DFT results

formula & symmetry & case & functional & remark & result \\
\hline
LiAgH3(11-20) surface & R3c & film thickness 10.0 Å & PBE & - & electron work function 4.35 eV \\
ordered Sn0.125Si0.875 & P3m1 & substitutional indium impurity at the silicon site (In_Si) (site 1 of 7), 1 in every 28 substituted & rSCAN & - & DOS within ~0.4 eV of EF 0.108 states/eV per atom \\
TiAlAs(010) surface & Fdd2 & film thickness 11.1 Å & PBE & - & average nearest-neighbor distance 2.627 Å; height difference between the highest and lowest nuclei in the film 9.334 Å; smallest interatomic separation 2.562 Å \\
SnSe & - & sheet & HSE06@PBE & - & electron affinity (EA) 3.18 eV \\
LaLu3O4Cl4 & I4mm & - & r2SCAN & doubtful: it includes the strain energy of another functional's geometry & alloy formation enthalpy from the P4/nmm parent compounds LaOCl and LuOCl 27.79 meV atom⁻¹ \\
Sn2Si3C2Ge3 & R3m & - & PET-MAD-S 1.6 (machine-learned potential) & - & lowest zone-center optical phonon frequency (negative if imaginary) 43.76 cm-1 \\
ordered Mg0.6Zn0.4O(100) surface & C2/m & film thickness 4.3 Å & LDA & - & electron work function 5.21 eV \\
ordered MoS1.5Se0.5 & P21/m & 2D form, 1 ML & LDA & doubtful & electron affinity (EA) 4.62 eV \\
LaTe & - & (001) film, about 10 Å thick, with Y for the outermost La & PBEsol & - & theoretical electronic band gap 0.00 eV \\
LaNi2B2C & I4/mmm & neutral lanthanum vacancy defect (Vac_La), 30-atom supercell, referenced to the pure elements & PET-OMat-S (machine-learned potential) & - & defect formation energy 4.28 eV \\
vacancy-ordered double perovskite K2PtBr6 & Fm-3m & (111) surface, 18.3 Å film & PET-OMat-S (machine-learned potential) & - & specific surface energy 0.04 J/m2 \\
GaAl2As3(11-20) surface & P3m1 & film thickness 4.0 Å & PBEsol & - & VBM depth below vacuum 5.52 eV \\